Simulation summary

GeO₁₂Si₄Zr (C222, #21) | PBEsol | mean electron mass: 0.67 m_e
AlN₅Sc₃Y (Cm, #8) | revTPSS | mean electron mass: 0.25 m_e
BiI₆Sb (P312, #149) | PBE+D3(BJ) | mean electron mass: 0.38 m_e
alpha-tin selenide (Pnma, #62) | rev-vdW-DF2 | mean electron mass: 0.14 m_e
BiSbTe3 (R3m), sheet, 3 layers | LDA | mean electron mass: 0.08 m_e
Cl₂HfN₂Zr (C2/m, #12), 2D sheet, 1-layer-thick film | PBE+D3(BJ) | mean electron mass: 0.61 m_e
CsKNaAlH6 (F-43m) | PBEsol | mean electron mass: 0.38 m_e
H₂LiNO₃ (P2₁/c, #14), 2D sheet, 2L | r2SCAN (remark: doubtful) | mean electron mass: 5.47 m_e
GeMgO₄Sn₂ (Pm, #6) | LDA | mean electron mass: 0.42 m_e
Al2GaB3P6 (Cm) | PBE (remark: doubtful) | mean electron mass: 0.34 m_e
CdMgO₄Zn₂ (P3m1, #156) | LDA | mean electron mass: 0.17 m_e
Al₃AsB₂GaP₅ (Cm, #8) | PBE | mean electron mass: 0.31 m_e
GeLi₂O₆W (R3̄, #148) | LDA | mean electron mass: 0.83 m_e
PtS₄Sn (P2/m, #10) | PBE+D3(BJ) | mean electron mass: 0.47 m_e
MgSe₄Zn₃ (P4̄3m, #215) | rev-vdW-DF2 | mean electron mass: 0.10 m_e
CdMgTe₄Zn₂ (Cm, #8) | GLLB-SC | mean electron mass: 0.12 m_e